DFT results

compound  space group  system  functional  result  expt.
silver tetracyanoborate  P-43m  -  HSE06  net spin moment 0.00 μB per atom  -
tausonite (strontium titanium trioxide)  -  (110)-oriented surface  band alignment in G0W0 (on r²SCAN's bands)  electron affinity χ at the G_0W_0 level 3.63 eV  SrTiO3 (perovskite, Pm-3m): electron affinity 4.1 eV
Ca₇Ga₃N₂  Cmmm  (110)-oriented surface  r²SCAN+rVV10  work function 2.99 eV  -
ReGe2  C2/m  element: Ge, hole: whole  r²SCAN, with a whole hole  Ge K-edge E0 (first inflection, FCH) 11121.3 eV; position of the first Ge K-edge XANES peak (full core hole) 11125.3 eV; σ_abs at the first Ge K-edge XAS peak (FCH) 0.033 Mb; photon energy of the most intense Ge 1s NEXAFS resonance with a full core hole 11125.3 eV  -
InNb6Te3Se5  P-6  -  r²SCAN+rVV10  net spin moment 0.00 μB per atom  -
RhAs2  P21/c  -  r²SCANh  computed smallest valence-to-conduction band separation at the same k-point 0.89 eV; bandgap calculated with spin–orbit coupling (SOC) 0.76 eV; theoretical density 8.11 g cm⁻³; energy above the lowest-energy combination of other phases -68 meV per atom  optical gap 1.15 eV (powder, 298 K, diffuse reflectance), optical gap 1.15 eV (300 K, direct), density 8.15 g/cm³ (CoSb2 type, X-ray density, X-ray diffraction)
AuNb₄  R-3m  (01-18)-oriented surface  r²SCAN  work function 4.25 eV  -
P₂SrZr  R-3m  -  r²SCAN  lowest E_f (antisite pair) 1.97 eV  -
F₄₀FeGa₈Sn₇  C2  -  r²SCAN  theoretical density 4.59 g cm⁻³; energy above the lowest-energy combination of other phases 15 meV per atom; cohesive energy per atom 4.20 eV atom⁻¹  -
Ag₂F₇GaMg  Imma  (013)-oriented surface  r²SCAN  surface formation energy 0.62 J m-2  -
Mn3Co3Ga2  Pmmm  -  r²SCAN  average volume per atom 12.7 Å3/atom  -
RbAg4Cd8  I4/mmm  -  r²SCAN  net spin moment 0.00 μB per atom  -